monoclinic Mo2STe3 (Pm) by r2SCAN+rVV10 -> mean interatomic distance between tellurium and its 3 nearest neighbouring atoms 2.786 Å
triclinic W4Sn2TeS7Se4 (P1) by rev-vdW-DF2 -> mean interatomic distance between tellurium and its 3 nearest neighbouring atoms 2.920 Å
monoclinic Sn2Ge4Te5S (Pm) by PBEsol -> mean interatomic distance between tellurium and its 3 nearest neighbouring atoms 2.827 Å, mean interatomic distance between sulfur and its 3 nearest neighbouring atoms 2.550 Å
K2Ir2Te3Se (Cm) by r2SCAN -> mean interatomic distance between tellurium and its 3 nearest neighbouring atoms 2.679 Å, mean interatomic distance between selenium and its 3 nearest neighbouring atoms 2.619 Å